Computed values

## bcc Mo symmetric tilt Σ9 (114)/[1-10] GB with La solute, one solute atom per 0.84 nm²
RPBE results
remark: the same calculation in r2SCAN missed its lab check
segregation energy from a substitutional site in bulk Mo (negative if bound) (most stable site): -2.97 eV